Computed values

[r2SCAN+rVV10] AlO(NO3) in Pca21: mass density = 2.77 g/cm^3, signed distance to the hull of all other phases (positive above) = 78 meV per atom, cohesive energy = 4.77 eV/atom
[r2SCAN meta-GGA] Ag5 In2 La1 in No. 6: mass density = 8.86 g/cm^3, signed distance to the hull of all other phases (positive above) = 25 meV per atom, cohesive energy = 3.12 eV/atom, N(E_F) = 0.38 per eV per atom